Simulation summary

Ag2Ni3SbO8 (space group R-3m), at 8 GPa; DFT-PBEsol; electronic density of states near the Fermi level (within about 0.4 eV) 0.428 states/eV per atom; spin polarization ratio near the Fermi energy 70.04 %; maximum site-projected spin moment 0.755 Bohr magnetons